| crystal | symmetry | system | method | remark | result |
|---|---|---|---|---|---|
| RuCuAl12 | Amm2 | Zn substituting for Al (next to 9 Al and 2 Ru), on 1 of 48 sublattice sites | r2SCAN | - | mean distance from the doped site to its 11 nearest neighbours 2.833 Å; change in volume per atom -0.061 % |
| Ag3In4 | Amm2 | Cd substituting for In (11-fold site), with 25% cadmium | PBEsol | - | mean distance from the doped site to its 11 nearest neighbours 3.060 Å; change in volume per atom -2.541 % |
| Li6PtPb2 | P-62m | Sn substituting for Pb, on 1 of 6 sublattice sites | PBEsol | doubtful: the cells may differ in a second way, such as a distortion that only some of them made, so their differences needn't come from the stated change | mean distance from the doped site to its 11 nearest neighbours 2.922 Å |